{"compound": "monoclinic InGaZnO4", "space_group": "P2/m, #10", "system": "Ga vacancy, cation-ordered structure, total magnetic moment 1 μB for q = 0 and 0 μB for q = -1", "method": "DFT-r2SCAN", "remark": "one charge is never the lowest (negative U); the same atoms are lower as another defect; the spin is unsure; such energies were too low in their lab check", "E_abs for electron photoemission to the conduction band from q = -1 (vertical) [eV]": 1.67, "vertical optical emission energy, defect to valence band, charge -1 before capture [eV]": 0.13}